DFT results

HgMgO<sub>2</sub> (space group R-3m, No. 166) by DFT-HSE06 => formation energy -1.53 eV/atom
Ru<sub>7</sub>Ta (space group P-6m2, No. 187) by DFT-HSE06 => formation energy 0.03 eV/atom
Sn<sub>4</sub>S<sub>2</sub>Se<sub>5</sub>Te (space group P3m1, No. 156) by rVV10 => formation energy -0.30 eV/atom
bismuthinite (Bi2S3) (space group Pnma) by r2SCAN+D4 (remark: doubtful: it includes the strain energy of another functional's geometry) => formation energy -0.51 eV/atom [experiment: formation enthalpy = -143.1 kJ/mol (bismuthinite)]
Pd<sub>2</sub>Ta<sub>3</sub> (space group I4/mmm, No. 139) by DFT (LDA) => formation energy -0.31 eV/atom
PdBaTe (space group I4<sub>1</sub>md, No. 109) by PET-OMAD-S (machine-learned potential) => formation energy -1.16 eV/atom
ZnMgS<sub>2</sub> (space group Pmc2<sub>1</sub>, No. 26) by DFT-r2SCAN => formation energy -1.32 eV/atom
Hf2RuRh (space group Fm-3m) by SCAN => formation energy -0.93 eV/atom